Calculated properties

r2SCAN+D3(BJ) run on ScSeCl7 [P1] finished: computed bandgap energy = 3.27 eV
HSE06 run on gamma-titanium aluminide, -0.5% uniaxial strain along [001] finished: computed bandgap energy = 0.00 eV [measured: unstrained TiAl (phase not stated): band gap = 0 eV (metallic, no gap)]
GW (G₀W₀@r2SCAN) run on Li2Ba2BiSb [Imma], -1% biaxial strain in the (001) plane finished: computed bandgap energy = 0.74 eV
HSE06 run on CuAg2Li3 [Amm2], -3% biaxial strain in the (001) plane, other dimensions held finished: computed bandgap energy = 0.00 eV
BLYP run on Ba2ScFeO6 [P4/mmm], spins 120° spiral finished: computed bandgap energy = 0.00 eV
HSE06@PBE run on ordered In0.75Ga0.25Te, two-dimensional (2D) nanosheet, -0.75% uniaxial strain along a shortest lattice vector finished: computed bandgap energy = 1.99 eV
LDA run on InGa6As6Sb [R3m], at 6 GPa finished: computed bandgap energy = 0.00 eV
HSE06 run on Ca4SbS2Cl [I4/mmm], on the lattice of Ca4AsS2Cl finished: computed bandgap energy = 1.80 eV
mBEEF run on Hf2OCl5 [I4/mmm], -2% biaxial strain in the (001) plane finished: computed bandgap energy = 0.00 eV
HSE06 run on Ta2Ge [I4/mmm] finished: computed bandgap energy = 0.00 eV [measured: Ta2Ge (phase not stated): band gap = 0 eV (a metal, no gap)]
AM05 run on CoPt3V4 [P4/mmm] finished: computed bandgap energy = 0.00 eV
WC run on AgGaTe2 [I-42d], at 1 GPa finished: computed bandgap energy = 0.40 eV [measured: AgGaTe2 (chalcopyrite, I-42d) at ambient pressure: band gap = 1.32 eV (direct)]
PBEsol run on BiIn2LaSe4 [P2/m], -2.4% biaxial strain in the (010) plane finished: computed bandgap energy = 0.00 eV
r²SCAN run on Y3Al9N2 [P-3m1], on the lattice of Al9In3N2 finished: computed bandgap energy = 0.00 eV
GW (G₀W₀@r2SCAN) run on FeCuBr2I2 [P1] finished: computed bandgap energy = 1.94 eV
HSE06 run on NiMnSeS [Pmm2], +2% uniaxial strain along [010], other dimensions held finished: computed bandgap energy = 0.00 eV
r²SCAN run on PbZn4Au5 [P4/mmm] finished: computed bandgap energy = 0.00 eV
SCAN0 run on BeLiNaGeSe4 [I-4], -0.5% uniaxial strain along [001] finished: computed bandgap energy = 3.94 eV
r2SCAN+rVV10 run on Sn2Mg3S2Te3 [R3m] (remark: doubtful: the gap is so narrow that the bands may be crossed or inverted) finished: computed bandgap energy = 0.11 eV
r2SCAN+SOC run on Zn4HfSc3 [P4/mmm] finished: computed bandgap energy = 0.00 eV
HSE06 run on Y3ScO6 [R3], +1.6% uniaxial strain along [0001] finished: computed bandgap energy = 6.36 eV
PBEsol run on Cd2Mg2Cs4Sb3As [Fmm2], at 2 GPa finished: computed bandgap energy = 0.24 eV
HSE06 run on gamma-magnesium hydride [Pbcn], +0.8% uniaxial strain along [010] finished: computed bandgap energy = 4.78 eV
r²SCAN run on In3Ga3As4Sb2 [P3m1] finished: computed bandgap energy = 0.00 eV